{"formula": "BiSbTe2Se", "sg": "No. 160", "xc": "HSE", "calculated least direct gap [eV]": 0.79}
{"formula": "Ru4AlSi3", "sg": "No. 229", "xc": "r²SCAN", "bulk modulus [GPa]": 272}
{"formula": "Cu3AuO2", "sg": "No. 166", "case": "temperature: 900, bands: hse06, carriers: electrons, doping: 19", "xc": "strained cells' levels (r²SCAN, without spin-orbit coupling)", "electrons' deformation potential [eV]": 6.2}
{"formula": "Tl2BiInS4", "sg": "R-3m", "xc": "r²SCAN", "static dielectric constant": 58.7}
{"formula": "Cu5AgAl6Si11P20Se4", "sg": "No. 1", "case": "no spin", "xc": "HSE", "formation energy [eV/atom]": -0.42}
{"formula": "copper(I) phosphate", "sg": "No. 164", "case": "(0001) surface", "xc": "r²SCAN+rVV10", "ionization energy [eV]": 4.97}
{"formula": "Li3Pd4Be16Al", "sg": "No. 121", "xc": "r²SCAN", "formation energy [eV/atom]": -0.34}
{"formula": "scandium tantalate", "sg": "No. 113", "case": "(100) surface", "xc": "r²SCAN", "surface energy [J/m2]": 1.24}
{"formula": "lead metasilicate", "sg": "No. 221", "xc": "r²SCANh, of the electrons alone, at long wavelengths", "birefringence": 0.000, "refractive index": 2.286, "observed": "PbSiO3 (alamosite, P2/c): size of the birefringence 0.021 (single crystal, at 589 nm); PbSiO3 (monoclinic): refractive index 1.961 (at 589 nm, anisotropic crystal)"}
{"formula": "CoNi2", "sg": "No. 139", "xc": "r²SCAN", "formation energy [eV/atom]": -0.01}
{"formula": "cinnabar mercury telluride", "sg": "No. 152", "case": "temperature: 300, bands: hse06, carriers: holes, doping: 19", "xc": "strained cells' stresses (r²SCAN+rVV10)", "longitudinal modulus, as AMSET was given it [GPa]": 44}
{"formula": "Ti4Nb2GaAlH2", "sg": "No. 139", "xc": "GGA-PBEsol", "bulk modulus [GPa]": 147}